* NaCd2InS4 (I-42m): PBEsol formation energy -0.73 eV per atom
* monoclinic KCs3O8 (No. 5): PBEsol (remark: without LO-TO splitting) top zone-centre optical mode 1188 cm-1